Computed values

Calculations on a Zn atom (bonded to 4 O; to 5 O without the defect; 2.86 Å from the defect) at interstitial H (charge -1; as H on metal; nearest metals Ga at 1.6 Å, Zn at 1.8 Å, Zn at 2.9 Å, Ga at 3.1 Å and Zn at 3.5 Å) in InGaZnO₄ in the amorphous state with r²SCAN (remark: such values missed their lab check; a learned potential made the glass; usually not the lowest form at this charge; includes a lasting rearrangement of the glass) yield a ⁶⁷Zn quadrupolar coupling constant C_Q of -15.9 MHz and a quadrupolar asymmetry of 0.86.